Task: estimate the HSE06 (relaxed in HSE06) result for O vacancy in low-density a-InGaZnO$_{4}$ (density 5.24 g/cm³) (29 potential electron traps sampled, Fermi level at the conduction band bottom) (remark: a learned potential made the glass; not checked against measurements).
Answer: site fraction with stable q = 0 72 % and site fraction with stable q = +2 28 %

Q: What does HSE06 (relaxed in HSE06) give for an O vacancy holding two H in amorphous Ga-Zn oxide (Ga:Zn = 5:1) (8 sampled sites that can trap electrons, Fermi level at the conduction band minimum) (remark: a learned potential made the glass; not checked against measurements)?
A: The site fraction with stable q = 0 is 88 % and the site fraction with stable q = +2 is 12 %.